Computed values

gas-phase Ta(CH3)2Cl3···Al(CH3)3 adduct formed prior to ligand exchange to Ta(CH3)3Cl2 and Al(CH3)2Cl, spin singlet by ωB97X-D3(BJ) => aluminum–chlorine distance for the bond that the reaction forms 2.61 angstrom, Al–Cl Mayer BO (bond made in the reaction) 0.25